Calculated properties

DD-PBE0 on HSE06 geometries predicts that an interstitial hydrogen atom paired with chlorine at the oxygen position in monoclinic zirconia (charge +1, spin 1/2, on the O site with 3 Zr at a mean 2.09 Å, about C1 symmetry, nucleus: Zr with 6 O at 2.11 to 2.27 Å and 1 Cl at 2.44 Å, with the most spin) (remark: hardly checked against measurements for such a metal; this charge is never the stable one; the orbital term is left out, and may be large; the isotropic part lacks core polarization) has a ⁹¹Zr anisotropic hyperfine coupling constant b (A∥ = a + 2b) of 12.5 MHz.